Calculated properties

optB88-vdW//rev-vdW-DF2 gives the surface reaction CH3OH_ads → CH3_ads + OH_ads at the Al/Ni-terminated (110) surface of NiAl (remark: not checked against measurements) a reaction energy with each species adsorbed separately of -0.39 eV.
r2SCAN+rVV10//rev-vdW-DF2 predicts that the CH3N(CH2)NH2* fragmentation step giving CH3NCH2* + NH2* on an Mo(110) slab (remark: not checked against measurements) has a reaction energy with each species adsorbed separately of -2.44 eV.